Calculated properties

1. the reaction CoCp(CO)2(g) + 2 SiH3N(CH3)2(g) → CoSi2(s) + 2 CH3NCH2(g) + 5/2 C2H2(g) + 2 CO(g) + 4 H2(g): optB88-vdW//rev-vdW-DF2 (remark: this method missed its lab check, putting depositions too far uphill) electronic reaction energy 8.25 eV, reaction free energy with each gas at 1 bar (200 °C) 2.56 eV, reaction free energy with each gas at 1 bar (300 °C) 1.54 eV, reaction free energy with each gas at 1 bar (400 °C) 0.52 eV